hybrid DFT (HSE06) predicts that CsFeIO₆ in P312 has a calculated smallest direct gap of 1.50 eV and a calculated band gap with SOC of 1.50 eV.
r2SCAN+rVV10 gives NiBi3Te in P21/m an optical absorption per unit volume of a small spherical particle in water between 400 and 700 nm of 11 μm²/μm³ and an optical absorption per unit volume of a small spherical particle in water between 700 and 1350 nm of 4.3 μm²/μm³.
DFT (r2SCAN) predicts that CsLaMo2O8 in P-3m1 has a heat of formation of -2.6 eV per atom.
DFT (r2SCAN) gives LaNbPO in P4/nmm an avg. Im ε_inter for λ from 800 to 2500 nm of 5.7.
DFT (r2SCAN) gives TlBa₂O₃Br in P4/nmm a r2SCAN-calculated gap in the absence of spin-orbit effects of 0.42 eV.
DFT (r2SCAN) gives La₂Co₅Ga₄ in Fmmm an atomic volume of 17 Å³ per atom.
DFT (r2SCAN) gives La₃Cu₂Ga₄ in Cm an elastic tensor component C44 of 47.7 GPa, an elastic tensor component C55 of 25.2 GPa, an elastic tensor component C66 of 43.8 GPa, an elastic tensor component C15 of 2.8 GPa, an elastic tensor component C25 of -4.3 GPa and an elastic tensor component C35 of -3.7 GPa.
DFT (r2SCAN) gives BaCa₅Ag₂ in Immm an average partial charge on barium by Bader partitioning of 1.11 e and an average partial charge on silver by Bader partitioning of -2.55 e.